Calculations on a surface Ti atom (bonded to 5 O, and to N of the adsorbate; 1.5 Å below the adsorbate-free surface's top heavy atom; one of 2 alike) beside the adsorbed product of the step O-H* + Zr(NMe2)4 → O-Zr(NMe2)3* + HNMe2 on surface-hydroxylated anatase TiO2(001) (4.7 OH_t/nm²) (θ = 0.78 nm⁻²) with r2SCAN ΔSCF on r2SCAN+rVV10 geometries (remark: its lab check passed, but had no case like this; the real surface's full reconstruction is left out; the product may have lower forms; less sure, as electrons probably drifted into a level that the hole pulls down; less sure for a transition metal in a compound) yield a ΔBE(Ti 2p3/2) vs. the substrate peak of -0.38 eV and a Ti 2p3/2 core-level shift from the substrate line (final-state part only) of -0.09 eV.